DFT results

We ran ωB97X-D3(BJ) on the gas-phase reaction Hf(N(CH3)2)3Cp + cyclo[OSiH2OSiH2] → Hf(OSiH2OSiH2(cyclo[CHCHCHCHCH]))(N(CH3)2)3 (second reactant: a molecular model of a siloxane ring of two Si; surface modeled: silica) and found that its interatomic distance of the former Hf–C bond in the product is 4.07 Å, its Mayer bond order of the broken Hf-C bond in the product is 0.02, its Hf-O distance in the product (new bond) is 1.99 Å, its Mayer bond index for the Hf-O bond formed in the product is 0.91, its Si-C distance in the product (new bond) is 1.89 Å and its Mayer bond index for the Si-C bond formed in the product is 0.90.